Simulation summary

When an O vacancy in the near-interface region of SiO2 on polar-face GaN (3.6 Å inside the a-SiO2 layer, measured from interface 1 with the Ga-face (0001) of GaN, site bonded to 2 Si atoms) is calculated with DFT (r2SCAN) (remark: one site in one model; a metastable level in HSE06; a nearby site is lower; a lower state of another sort isn't counted; the same calculation in HSE06 missed its lab check), the trap energy E_T − E_V for the +1/0 transition, with respect to the GaN valence band is 1.57 eV. We ran DFT (r2SCAN) on a Ga vacancy near the interface of Al2O3 on GaN(0001) (d = 0.8 Å from interface 1 into GaN, (0001) Ga-face of GaN abutting Al2O3, NN: 3 N + 1 O) (remark: one site in one model; a metastable level in HSE06; the defect moves or rebonds away from this site; includes a wider rearrangement of the stack; not converged with the cell's size; the same calculation in HSE06 missed its lab check) and found that its trap energy E_T − E_V for the +2/+1 transition, with respect to the GaN valence band is 1.44 eV and its trap energy E_T − E_V for the +2/-1 transition, with respect to the GaN valence band is 1.02 eV. When an N vacancy in the near-interface region of Si3N4 on polar-face GaN (4.0 Å inside the a-Si3N4 layer, measured from interface 2 with the N-face (000-1) of GaN, site bonded to 3 Si atoms) is calculated with hybrid DFT (HSE06) (remark: one site in one model; the defect moves or rebonds away from this site; this method missed its lab check), the trap energy E_T − E_V for the +1/-1 transition, with respect to the GaN valence band is 3.14 eV, the E_C − E_t (+1/-1, GaN) is 0.07 eV, the ε(+1/-1) − E_VBM, a-Si3N4 is 2.75 eV and the thermodynamic transition level (+1/-1), energy below the conduction band minimum of amorphous Si3N4 is 1.70 eV. We ran TASK on an N-vacancy defect near the interface of pseudomorphically strained Al0.25Ga0.75N on GaN(0001) (in Al0.25Ga0.75N, 3.5 Å from interface 1 (GaN (0001), Ga face, against Al0.25Ga0.75N), 1 Al + 3 Ga neighbours) (remark: one site in one model; a metastable level in HSE06; the same calculation in HSE06 missed its lab check) and found that its trap energy E_T − E_V for the +3/+2 transition, with respect to the GaN valence band is 0.32 eV.